Calculated properties

At the DFT (PBEsol) level, Fr2MnI4Cl2 (I4/mmm) shows a magnetic moment per atom of 0.36 μ_B/atom.
According to rev-vdW-DF2, La4Al4SeS (C2/m) (remark: doubtful: it includes the strain energy of another functional's geometry) has a ΔEf of -1.16 eV/atom.
At the MACE-MPA-0+D3(BJ) (machine-learned potential) level, Ba3NiO4 (R-3c) (-1.2% uniaxial strain along [11-20]) shows an atomic volume of 18.7 Å³/atom.
According to DFT-LDA, VFe3 (Pm-3m) (+0.5% axial strain in the [111] direction) (remark: doubtful) has a magnetic moment per atom of 0.83 μ_B/atom.
At the rVV10 level, TlIn3H4Te4 (P1) shows a me* of 0.30 m_0.
According to vdW-DF-cx, HfTi3Pd2 (P4mm) has a calculated band gap of 0.00 eV.
According to DFT (r2SCAN), Pt10InSn (C2/m) has a volumetric mass density of 18.96 g/cm^3, an average nearest-neighbour interatomic distance of 2.802 Å, an a of 9.299 Å, a b lattice parameter of 8.562 Å, a cell length c of 4.889 Å and a lattice parameter β (conventional cell) of 100.6 °.
At the hybrid DFT (HSE06) level, V5Mo (P-3m1) (+2.4% (0001) biaxial strain) shows a density of states within about 0.2 eV of the Fermi energy of 0.956 states/eV per atom and a direction-averaged in-plane stress σip (positive for tension) of 5.285 GPa.
According to SevenNet-l3i5 (machine-learned potential), ZrTiZn (P4/mmm) (remark: without LO-TO splitting) has a top zone-centre optical mode of 214 cm-1.
At the sX-LDA level, hexagonal WSi2 (P6_222) (+1% axial strain in the [1-100] direction) shows a calculated lowest direct band-gap energy E_dir of 0.855 eV.
According to DFT (PBEsol), pyrophanite (MnTiO3) (R-3) has a magnetic moment per atom of 0.00 μ_B/atom.
At the hybrid DFT (HSE06) level, Ti2NbSn (P4/mmm) (remark: doubtful: it includes the strain energy of another functional's geometry) shows a ΔEf of -0.32 eV/atom.
According to DFT (r2SCAN), ZrWSn2S8 (C2/m) has an a of 12.68 Å, a b lattice parameter of 7.442 Å, a cell length c of 7.159 Å, a volumetric mass density of 4.512 g/cm^3, an average nearest-neighbour interatomic distance of 2.482 Å and a lattice parameter β (conventional cell) of 123.1 °.
According to DFT (PBEsol), MnV3P2 (I4mm) has a ΔEf of -0.70 eV/atom.
At the hybrid DFT (HSE06) level, Mn2CdHgS3Se (Pm) (remark: not the ground state) shows a lowest zone-center optical phonon frequency (negative if imaginary) of 30.60 cm-1.
At the DFT-LDA level, Ta2NbAl9 (Fmmm) (remark: doubtful: it includes the strain energy of another functional's geometry) shows a ΔEf of -0.36 eV/atom.